First-principles data

La2RhSn4 (space group No. 38) was studied in r2SCAN, where its interband ε2 at 3 eV equals 14 and its interband ε2 at 5 eV equals 8.0.